Calculated properties

| formula | system | theory | stockholder (Hirshfeld) charge on Si [e] | minimum Hirshfeld charge on a single Cl atom [e] | max. Hirshfeld charge on one Cl atom [e] | Hirshfeld charge on the N,N'-di(propan-2-yl)ethanimidamidato ligand [e] | net Hirshfeld spin population at the Si site | lowest Hirshfeld spin population among the chlorine atoms |
|---|---|---|---|---|---|---|---|---|
| gaseous SiCl3(iPr-amd)⁺ | doublet, cation of: trichloro(N,N'-diisopropylacetamidinato)silane | ωB97X-D3(BJ) | 0.39 | -0.09 | -0.06 | 0.82 | 0.02 | 0.00 |